{"compound": "clean Cu(111)", "system": "reaction Ru(EtCp)2 → C14H17Ru* + H* (by C-H scission; Ru(EtCp)2 = bis(ethylcyclopentadienyl)ruthenium) at a full inhibitor layer of butylamine (bound by BuNH2 → C4H10N* + ½ H2; 6.1 per nm²), less one molecule per cell,, 10 Pa gas pressure, 1.48 nm² cell", "method": "transition-state theory on rev-vdW-DF2//r²SCAN+rVV10", "remark": "not checked against measurements; an unconfirmed saddle; with estimated vibrations", "Arrhenius activation energy of the reaction from the adsorbed state (250 °C) [eV]": 2.25, "log10 of the rate constant of the reaction from the adsorbed state in s⁻¹ (250 °C)": -7.8, "log10 of the reverse rate constant in s⁻¹ (250 °C)": 10.0, "log10 of the reaction probability per collision (250 °C)": -20.7}
{"compound": "amorphous Al2O3 surface with an OH density of 7.2 nm⁻²", "system": "reaction MeSO3H → O3SMe* + H* (by O-H scission; MeSO3H = methanesulfonic acid), 10 Pa gas pressure, 1.11 nm² cell", "method": "transition-state theory on HSE06-D3(BJ)//r²SCAN+rVV10", "remark": "r2SCAN+rVV10 missed its lab check on sticking probabilities; no saddle was found; one patch of a glass that a learned potential made; the product can fall back, so it assumes a further step that takes 1 s; the slab has a lower form", "log10 of the net rate per site in s⁻¹, ignoring competing reactions (150 °C)": 4.3, "log10 of the net rate per site in s⁻¹, ignoring competing reactions (250 °C)": 1.2, "log10 of the net rate per site in s⁻¹, ignoring competing reactions (350 °C)": -1.4, "log10 of the net rate per site in s⁻¹, ignoring competing reactions (450 °C)": -3.2}
{"compound": "non-crystalline In–Ga–Zn oxide with [In]:[Ga]:[Zn] = 1:2:1", "system": "O atom (bonded to 3 In and 1 Ga; 3.24 Å from the defect) at an O vacancy holding two H (charge 0; as two H on metals; the missing O was bonded to 1 Ga and 3 Zn; nearest metals Zn at 1.7 Å, Zn at 1.9 Å, Zn at 1.9 Å, Ga at 2.4 Å and In at 3.5 Å)", "method": "LAK on r²SCAN geometries", "remark": "such values missed their lab check; a learned potential made the glass; includes a lasting rearrangement of the glass", "quadrupole coupling C_Q of ¹⁷O [MHz]": -3.00}
{"compound": "bixbyite In2O3", "space_group": "Ia-3", "system": "C on O's site next to Ge on In's site, charge +3, C1 symmetry, local vibrational mode: the 2nd highest of 4, mainly a stretch of O-C", "method": "RPBE at r²SCAN's lattice", "remark": "its lab check passed, but had no case like this", "harmonic wavenumber [cm-1]": 1289}